Calculations on the reaction O-H* + Ti(OiPr)4 → O-Ti(OiPr)3* + iPrOH (first ligand exchange) on hydroxylated anatase TiO2(001), with 4.7 terminal OH per nm² (1.28 nm² cell) with RPBE//r2SCAN+rVV10 (remark: not checked against measurements) yield an adsorption energy prior to reaction, negative for binding of 0.20 eV, a reaction energy from separated reactants to separated products of 0.31 eV, a ΔE_rxn from the separated reactants to the separated products, at the most favourable site found of 0.15 eV, an energy of the adsorbed products relative to the separated reactants, before desorption of 0.53 eV and an energy cost of desorbing the gaseous product from the surface of -0.22 eV.

With r2SCAN+rVV10, we obtain for rutile TiO2 with 2 Ti replaced by Al and 1 oxygen vacancy in a supercell of 8 formula units (lowest arrangement found, (110) film strained 50% of the way to the lattice of SnO2, space group P1, the ideal rutile cell's axes a ≤ b) (remark: not checked against measurements) an a-axis length of 4.533 Å, a b lattice parameter of 4.541 Å, a c-axis lattice constant of 3.078 Å, a volume per f.u. of 31.67 Å³ and a maximum angular distortion of the unit cell from 90° of 0.9 °.

Calculations on the reaction 2 AlH3(N(CH3)3)(g) + MoO2F2(g) → Mo(s) + 2 AlF(g) + 4/3 N(CH3)3(g) + 2 CO(g) + 6 H2(g) + 1/3 N2(g) with ωB97M-V with measured sublimation enthalpies (remark: this method missed its lab check) yield an enthalpy of reaction at 298 K of 2.22 eV.

Calculations on W substituting for Ru at the (10-12) coherent twin boundary in Ru (space group P6_3/mmc) with RPBE on r2SCAN geometries (remark: not checked against measurements) yield an E_seg at the tighter in-plane site of the fault, negative for binding of 0.010 eV and a ΔE_seg (most favorable site near the fault, negative = segregation favored) of -0.187 eV.

With CCSD(T)//ωB97X-D3(BJ), we obtain for gaseous C3H8 (name: propane) a vertical ionization energy of 12.12 eV and an adiabatic IE of 10.84 eV.

With PW6B95-D3(BJ)//ωB97X-D3(BJ), we obtain for the gas-phase reaction MoCp2 + Si(NH2)4 → MoH(NHSi(NH2)3)Cp2 (second reactant: a molecular model of an amino group; surface modeled: silicon nitride) (remark: not checked against measurements) a ΔHr(T = 298 K) of -61.6 kJ mol⁻¹.

With HSE06 (relaxed in HSE06), we obtain for a substitutional nitrogen impurity (N_O) in an amorphous oxide of Ga and Zn in the atomic ratio 1:1 (O site, pre-defect bonds 1.84/1.86 Å to Ga and 1.94 Å to Zn, EF = EC, vs. ½N2 and ½O2) (remark: a learned potential made the glass; not checked against measurements, and a related check on crystals missed; one site in one model) an E^f (q = +1) of 5.96 eV, an E^f (q = 0) of 4.53 eV and an E^f (q = -1) of 3.72 eV.

With HSE06, we obtain for near-interface H interstitial in the m-HfO2(001)/a-SiO2 stack (0.6 Å into the monoclinic HfO2 from interface 2, bonded to 1 O at charge +2, bonded to 1 Hf + 1 Si at charge -1) (remark: one site in one model; the H stays a proton, with its electrons on the stack's own atoms; this method missed its lab check) an isotropic Si-29 hyperfine coupling constant of the atom with the largest spin density, charge state 0 of -1365.9 MHz.

With PBE0-D3(BJ), we obtain for the gas-phase reaction [LaBr3]2 → 2 LaBr3 (remark: not checked against measurements) an enthalpy change of dissociation at 298 K of 188.8 kJ mol⁻¹ and a ΔS_rxn at 298 K and 1 bar of 176 J/(mol K).

Calculations on 2H-MoS2 (P63/mmc) with P on 1% of the S sites (3.7×10²⁰ cm⁻³) (bulk layered crystal, periodic array of neutral dopants, at the undoped r2SCAN+rVV10 lattice, no spin-orbit coupling) with r2SCAN on r2SCAN+rVV10 geometries (remark: not checked against measurements) yield a computed energy gap of the pure host crystal of 1.030 eV.

Calculations on a 6-atom Rh cluster on TiN(111), with a full layer of O in the places of the next N, and H on one O in three with r2SCAN+rVV10 (remark: an idealized termination; this method missed its lab check; reactions weren't searched for, so a lower one may exist) yield an energy of a surface-bond-breaking form relative to the ground-state intact form of -1.48 eV.

With LAK on r2SCAN geometries, we obtain for an In atom (bonded to 5 O; 3.69 Å from the defect) at interstitial H (charge -1; as H on metal; nearest metals Zn at 1.6 Å, Ga at 2.2 Å, Zn at 2.7 Å, Ga at 2.9 Å and In at 3.0 Å) in amorphous In-Ga-Zn-O (In:Ga:Zn = 1:3:2) (remark: such values missed their lab check, which had only other elements; a learned potential made the glass; usually not the lowest form at this charge) a ¹¹⁵In C_Q of 236 MHz.